Computed values

- solid Ga(py)I3, molecular crystal, space group P-1, 2 formula units per primitive cell: r²SCAN+rVV10//rev-vdW-DF2 (remark: the same calculation in rev-vdW-DF2 missed its lab check on differences between like compounds; melting and decomposition are ignored; a very soft mode may overstate the entropy and pressure) log10(p_vap/Pa) at 25 °C -4.1, log10(p_vap/Pa) at 125 °C 0.9, log10(p_vap/Pa) at 175 °C 2.5, log10(p_vap/Pa) at 225 °C 3.8, sublimation point at 1 Torr 436 K
- ZnCl₂ as a crystalline solid, layered structure, space group P42/nmc, 2 formula units per primitive cell: r²SCAN+rVV10//rev-vdW-DF2 (remark: the same calculation in rev-vdW-DF2 missed its lab check on differences between like compounds; melting and decomposition are ignored) log10(p_vap/Pa) at 25 °C -13.3, log10(p_vap/Pa) at 275 °C -1.1, log10(p_vap/Pa) at 325 °C 0.1, log10(p_vap/Pa) at 375 °C 1.1, sublimation point at 1 Torr 709 K
- solid Zn(C9H16NO)2 (C9H16NO has SMILES CCCCN=C(C)C=C(C)[O-]), molecular crystal, space group P-1, 2 formula units per primitive cell: PBE0-D4//rev-vdW-DF2 (remark: the same calculation in rev-vdW-DF2 missed its lab check on differences between like compounds; melting and decomposition are ignored; this method overstates metal-organics' vapor pressures, on average over tenfold) log10(p_vap/Pa) at 25 °C -2.3, log10(p_vap/Pa) at 125 °C 3.1, log10(p_vap/Pa) at 175 °C 4.9, log10(p_vap/Pa) at 225 °C 6.3, sublimation point at 1 Torr 376 K
- solid Co(C6H12N3S2)3 (C6H12N3S2 has SMILES CN(C)C(=S)N=C([S-])N(C)C), molecular crystal, space group Pca21, 4 formula units per primitive cell: r²SCAN+rVV10//rev-vdW-DF2 (remark: the same calculation in rev-vdW-DF2 missed its lab check on differences between like compounds; melting and decomposition are ignored; a very soft mode may overstate the entropy and pressure) log10(p_vap/Pa) at 25 °C -20.5, log10(p_vap/Pa) at 300 °C -0.5, log10(p_vap/Pa) at 350 °C 1.2, log10(p_vap/Pa) at 400 °C 2.6, sublimation point at 1 Torr 655 K
- solid Cu(C11H19O2)(C8H18Si2) (C11H19O2 has SMILES CC(C)CC(=O)C=C([O-])C(C)(C)C, C8H18Si2 has SMILES C[Si](C)(C)C#C[Si](C)(C)C), molecular crystal, space group P21/c, 4 formula units per primitive cell: PBE0-D4//rev-vdW-DF2 (remark: the same calculation in rev-vdW-DF2 missed its lab check on differences between like compounds; melting and decomposition are ignored; this method overstates metal-organics' vapor pressures, on average over tenfold; a very soft mode may overstate the entropy and pressure) log10(p_vap/Pa) at 25 °C -0.8, log10(p_vap/Pa) at 75 °C 2.3, log10(p_vap/Pa) at 125 °C 4.6, log10(p_vap/Pa) at 175 °C 6.3, sublimation point at 1 Torr 345 K
- solid Ga(C2H6Se)Cl3 (C2H6Se has SMILES C[Se]C), molecular crystal, space group Pbcm, 4 formula units per primitive cell: PBE0-D4//rev-vdW-DF2 (remark: the same calculation in rev-vdW-DF2 missed its lab check on differences between like compounds; melting and decomposition are ignored; this method overstates metal-organics' vapor pressures, on average over tenfold) log10(p_vap/Pa) at 25 °C -1.8, log10(p_vap/Pa) at 50 °C -0.4, log10(p_vap/Pa) at 100 °C 1.7, log10(p_vap/Pa) at 150 °C 3.4, sublimation point at 1 Torr 384 K
- solid SiBr4, molecular crystal, space group P21/c, 4 formula units per primitive cell: PBE0-D4//rev-vdW-DF2 (remark: the same calculation in rev-vdW-DF2 missed its lab check on differences between like compounds; melting and decomposition are ignored) log10(p_vap/Pa) at -50 °C -1.9, log10(p_vap/Pa) at 0 °C 0.9, log10(p_vap/Pa) at 25 °C 1.9, log10(p_vap/Pa) at 50 °C 2.8, sublimation point at 1 Torr 305 K
- solid Ga(MeCN)Cl3, molecular crystal, space group P21/c: PBE0-D4//rev-vdW-DF2 (remark: the same calculation in rev-vdW-DF2 missed its lab check on differences between like compounds; melting and decomposition are ignored; this method overstates metal-organics' vapor pressures, on average over tenfold) log10(p_vap/Pa) at 25 °C -5.1, log10(p_vap/Pa) at 125 °C -0.1, log10(p_vap/Pa) at 175 °C 1.6, log10(p_vap/Pa) at 225 °C 2.9, sublimation point at 1 Torr 468 K
- solid W(C5H5)(CF3)(CO)3 (CF3 has SMILES F[C-](F)F), molecular crystal, space group P1, 1 formula unit per primitive cell, hypothetical packing copied from the Mo analogue: PBE0-D4//rev-vdW-DF2 (remark: the same calculation in rev-vdW-DF2 missed its lab check on differences between like compounds; melting and decomposition are ignored; this method overstates metal-organics' vapor pressures, on average over tenfold) log10(p_vap/Pa) at 25 °C 0.3, log10(p_vap/Pa) at 50 °C 1.5, log10(p_vap/Pa) at 100 °C 3.3, log10(p_vap/Pa) at 150 °C 4.8, sublimation point at 1 Torr 339 K
- BiI₃ as a crystalline solid, layered structure, space group R-3, 2 formula units per primitive cell: r²SCAN+rVV10//rev-vdW-DF2 (remark: the same calculation in rev-vdW-DF2 missed its lab check on differences between like compounds; melting and decomposition are ignored) log10(p_vap/Pa) at 25 °C -10.5, log10(p_vap/Pa) at 300 °C 1.6, log10(p_vap/Pa) at 350 °C 2.6, log10(p_vap/Pa) at 400 °C 3.4, sublimation point at 1 Torr 600 K
- solid Rh(acac)(C2H4)2, molecular crystal, space group Pnma, 4 formula units per primitive cell: r²SCAN-D4//rev-vdW-DF2 (remark: the same calculation in rev-vdW-DF2 missed its lab check on differences between like compounds; melting and decomposition are ignored; this method overstates metal-organics' vapor pressures, on average over tenfold) log10(p_vap/Pa) at 25 °C -0.8, log10(p_vap/Pa) at 50 °C 0.5, log10(p_vap/Pa) at 100 °C 2.6, log10(p_vap/Pa) at 150 °C 4.2, sublimation point at 1 Torr 360 K
- Sn₂F₄ as a crystalline solid, molecules joined by long bonds, space group C2/c, 4 formula units per primitive cell: PBE0-D4//rev-vdW-DF2 (remark: the same calculation in rev-vdW-DF2 missed its lab check on differences between like compounds; melting and decomposition are ignored) log10(p_vap/Pa) at 25 °C -15.7, log10(p_vap/Pa) at 350 °C -0.1, log10(p_vap/Pa) at 400 °C 0.9, log10(p_vap/Pa) at 450 °C 1.8, sublimation point at 1 Torr 740 K
- solid Cd(Me)2, molecular crystal, space group P21/c, 4 formula units per primitive cell: rev-vdW-DF2 (remark: this method missed its lab check on differences between like compounds; melting and decomposition are ignored; this method overstates metal-organics' vapor pressures, on average over tenfold; this functional's sublimation energies depend on the pseudopotentials) log10(p_vap/Pa) at -100 °C -0.5, log10(p_vap/Pa) at -50 °C 2.6, log10(p_vap/Pa) at 0 °C 4.5, log10(p_vap/Pa) at 25 °C 5.2, sublimation point at 1 Torr 214 K
- solid-phase Pt(acac)2 (acac = acetylacetonate), molecular crystal, space group P-1, 1 formula unit per primitive cell: rev-vdW-DF2 (remark: this method missed its lab check on differences between like compounds; melting and decomposition are ignored; this method overstates metal-organics' vapor pressures, on average over tenfold; this functional's sublimation energies depend on the pseudopotentials) log10(p_vap/Pa) at 25 °C -5.0, log10(p_vap/Pa) at 125 °C 0.4, log10(p_vap/Pa) at 175 °C 2.2, log10(p_vap/Pa) at 225 °C 3.6, sublimation point at 1 Torr 447 K
- Nb₂Cl₁₀ as a crystalline solid, molecular crystal, space group P21/c, 2 formula units per primitive cell: PBE0-D4//rev-vdW-DF2 (remark: the same calculation in rev-vdW-DF2 missed its lab check on differences between like compounds; melting and decomposition are ignored) log10(p_vap/Pa) at 0 °C 1.2, log10(p_vap/Pa) at 25 °C 2.3, log10(p_vap/Pa) at 50 °C 3.3, log10(p_vap/Pa) at 100 °C 4.8, sublimation point at 1 Torr 293 K
- solid Cu(C9H15N2)2 (C9H15N2 has SMILES CCN=C(C)C=C1CCC[N-]1), molecular crystal, space group C2/c, 2 formula units per primitive cell: r²SCAN+rVV10//rev-vdW-DF2 (remark: the same calculation in rev-vdW-DF2 missed its lab check on differences between like compounds; melting and decomposition are ignored) log10(p_vap/Pa) at 25 °C -5.9, log10(p_vap/Pa) at 125 °C 0.2, log10(p_vap/Pa) at 175 °C 2.2, log10(p_vap/Pa) at 225 °C 3.8, sublimation point at 1 Torr 446 K